Q: What does rev-vdW-DF2//r2SCAN+rVV10 give for Sn(iPr)(NMe2)3 adsorbed on hydroxylated α-Al2O3(0001), with 15.3 bridging OH per nm² (coverage 0.73 per nm², intact) (remark: not checked against measurements)?
A: The adsorption energy (negative if bound) is -0.99 eV.

Q: What does HSE06-D3//r2SCAN+rVV10 give for SiH2(NMe2)2 adsorbed on amorphous SiO2 with 4.1 OH per nm² (coverage 0.69 per nm², intact) (remark: the same calculation in r2SCAN+rVV10 missed its lab check; one small patch, and a learned potential made the glass; the surface is metastable, as it has a lower form)?
A: The adsorption energy (negative if bound) is -1.06 eV.

Task: estimate the ωB97M-V//r2SCAN+rVV10 result for Ru(EtCp)2 adsorbed on β-Si3N4(0001) with 6.0 OH and 6.0 NH per nm² (coverage 0.67 per nm², intact) (remark: not checked against measurements; the surface is metastable, as it has a lower form).
Answer: adsorption energy (negative if bound) -0.92 eV

Q: What does ωB97M-V//r2SCAN+rVV10 give for PH₃ adsorbate on a fluorinated m-HfO₂(1̄11) slab, 18.3 F atoms/nm² (coverage 0.76 per nm², intact) (remark: not checked against measurements; the surface is metastable, as it has a lower form; a bond of the surface opens)?
A: The adsorption energy (negative if bound) is -0.66 eV.

Q: What does r2SCAN+rVV10 give for an atom of chlorine adsorbed on SH- and H-functionalized Ge(100)-2×1 (one of each on every dimer, SH groups aligned on the same side of the row) (coverage 0.78 per nm²) (remark: not checked against measurements; a self-trapped state could be lower; the gap nearly closes, so it's sensitive to the cell and method)?
A: The adsorption energy (negative if bound) is -1.89 eV and the adsorption energy (against half a free Cl2 molecule) is -0.58 eV.

Q: What does r2SCAN+rVV10 give for RuCp2 adsorbed on Si(110), with one H on each top Si atom (coverage 0.80 per nm², intact) (remark: not checked against measurements)?
A: The adsorption energy (negative if bound) is -0.40 eV.

Task: estimate the RPBE//rev-vdW-DF2 result for NH₃ on F/Mo(110) at an F precoverage of 7.1 atoms/nm² (1.12 nm² cell) (remark: the same calculation in rev-vdW-DF2 missed its lab check on clean surfaces).
Answer: adsorption energy (negative if bound) -0.52 eV and change in adsorption energy from the clean surface (positive if weaker) 0.14 eV

Q: What does rev-vdW-DF2//r2SCAN+rVV10 give for TiCl₄ adsorbed on the clean AlN(101̄0) surface (coverage 1.08 per nm², intact) (remark: not checked against measurements; partly dissociated, with a bond stretched by over 18%)?
A: The adsorption energy (negative if bound) is -4.33 eV.

Task: estimate the optB88-vdW//rev-vdW-DF2 result for HCN/Ir(211) (remark: the same calculation in rev-vdW-DF2 missed its lab check).
Answer: adsorption energy (negative if bound) -1.92 eV and formation energy (against CH4(g), NH3(g) and H2(g)) 1.18 eV

Q: What does rev-vdW-DF2 give for Cu-precovered (21.9 nm⁻²), Al-terminated θ-CuAl₂(001) with adsorbed AlH(CH₃)₂ (1.46 nm² cell) (remark: this method missed its lab check on clean surfaces; the surface itself rearranges; the layer rearranges into a lower form than its reference; it may split as it lands; the layer has a lower arrangement that the search missed; the layer is metastable)?
A: The adsorption energy (negative if bound) is -2.38 eV and the change in adsorption energy from the clean surface (positive if weaker) is -0.85 eV.

Q: What does optB88-vdW//rev-vdW-DF2 give for NO/Ru(101̄1) (remark: the same calculation in rev-vdW-DF2 missed its lab check)?
A: The adsorption energy (negative if bound) is -2.99 eV and the formation energy (against NH3(g), H2O(g) and H2(g)) is 1.11 eV.

Task: estimate the RPBE-D3//r2SCAN+rVV10 result for thiophene adsorbed on hydroxylated anatase TiO2(001), with 4.7 terminal OH per nm² (coverage 0.78 per nm², intact) (remark: not checked against measurements; the real surface's reconstruction is left out).
Answer: adsorption energy (negative if bound) -0.58 eV